First-principles data

| compound | space group | expt. | functional | E_f [eV per atom] |
|---|---|---|---|---|
| In₂GeSe | P2₁/m, No. 11 | - | r²SCAN+rVV10 | -0.2 |
| CoCu₄₇Sn₁₆ | Cm, No. 8 | - | r2SCAN | 0.0 |
| Sr₂Pd₂Bi₃ | Cmcm, No. 63 | - | r²SCAN+rVV10 | -0.7 |
| Y₄GeTe₄ | C2/m, No. 12 | - | r²SCAN+rVV10 | -1.6 |
| Ta₁₄AuS₂ | R3̄, No. 148 | - | r2SCAN | -0.3 |
| Tl₂CdTe₂ | Ibam, No. 72 | - | r²SCAN+rVV10 | -0.4 |
| monoclinic germanium monoarsenide | - | - | rev-vdW-DF2 | 0.0 |
| double perovskite La₂ZnIrO₆ | - | - | r2SCAN | -2.5 |
| NdThCo₄ | R3m, No. 160 | - | r2SCAN | 0.0 |
| LiZn₂AlSe₄ | I4̄2m, No. 121 | - | r²SCAN+rVV10 | -1.0 |
| YSc₁₅Ge₃₂ | Cm, No. 8 | - | r2SCAN | -0.6 |
| Fe2GeO5 | P-1 | - | HSE06 | -1.7 |
| Ba₃SeO₆ | C2/m, No. 12 | - | HSE06 | -2.1 |
| Nb2Te | C2/m | - | r²SCAN+D4 | -0.3 |
| PbLa2Se4 | I-42d | - | r²SCAN+rVV10 | -1.9 |
| Tl₃HCl₄ | Pmn2₁, No. 31 | - | r2SCAN | -1.0 |
| Cr(BF₄)F | C2/c, No. 15 | - | r2SCAN | -2.9 |
| K3In4Bi4 | Immm | - | r²SCAN+rVV10 | -0.3 |
| K₂CuTaO₄ | P4/mmm, No. 123 | - | r2SCAN | -2.2 |
| Sc₃MgIr₄ | Im3̄m, No. 229 | - | r2SCAN | -1.0 |
| CuHg2Te3 | Imm2 | - | r²SCAN+rVV10 | -0.1 |
| ordered GaSe₀.₅S₀.₅ | P3̄m1, No. 164 | - | r²SCAN+D4 | -0.7 |
| AgHg₂F₃ | C2/m, No. 12 | - | r²SCAN+D4 | -1.3 |
| scheelite-type bismuth orthoarsenate | - | BiAsO4 (phase not stated): formation enthalpy = -795.21 kJ/mol (298.15 K) | r2SCAN | -1.4 |
| TlLuTe₂ | R3̄m, No. 166 | - | r²SCAN+rVV10 | -1.2 |
| Sn4GeTe4Se | R3m | - | r²SCAN+rVV10 | -0.3 |
| Sc3MgIn | Cmcm | - | r2SCAN | -0.3 |
| Ba₂₄MnMo₇O₄₈ | P1, No. 1 | - | r2SCAN | -2.8 |
| ZrTiPd | P4/nmm, No. 129 | - | r²SCAN+rVV10 | -0.4 |
| Mg₁₅HgGa₈P₈N₃₂ | P1, No. 1 | - | r²SCANh | -0.9 |
| Li₃Pt₃As₂ | Cmcm, No. 63 | - | r2SCAN | -0.6 |
| Li₂BaSiSe₄ | I4̄2m, No. 121 | - | r2SCAN | -1.4 |